W5Mo2C7 (P-6m2) by PBEsol => near-Fermi-level density of states (DOS, window half-width ≈ 0.4 eV) 0.185 states/eV per atom
Ag₃Pd₁₃ (Amm2), neutral Pd-site vacancy (site 4 of 7), 32-atom cell by AM05 => near-Fermi-level density of states (DOS, window half-width ≈ 0.4 eV) 1.376 states/eV per atom
Zn₂Ni₃La (P6/mmm), neutral Zn-on-La antisite, 36-atom cell by PBEsol => near-Fermi-level density of states (DOS, window half-width ≈ 0.4 eV) 0.510 states/eV per atom
InAu₄Sr₂Si₃ (P-4m2), Pt dopant on an Au site (site 1 of 3), 25% Pt by SCAN => near-Fermi-level density of states (DOS, window half-width ≈ 0.4 eV) 0.393 states/eV per atom
Ca₈As₅Se (I-4), Bi dopant on an As site (site 1 of 2), 1 in 10 by r²SCAN+SOC => near-Fermi-level density of states (DOS, window half-width ≈ 0.4 eV) 0.338 states/eV per atom
FeCo2 (R3m) by PBEsol => near-Fermi-level density of states (DOS, window half-width ≈ 0.4 eV) 1.121 states/eV per atom, spin polarisation near the Fermi level -44.29 %, largest local magnetic moment (spin contribution) 2.745 Bohr magnetons
VHf₆Sb₂ (P31m), neutral vanadium-on-Sb antisite, 27-atom cell by HSE06 => near-Fermi-level density of states (DOS, window half-width ≈ 0.4 eV) 0.606 states/eV per atom
Ti6RuAlC4 (P-6m2), neutral C vacancy (site 2 of 2), 48-atom cell by HSE06 => near-Fermi-level density of states (DOS, window half-width ≈ 0.4 eV) 0.316 states/eV per atom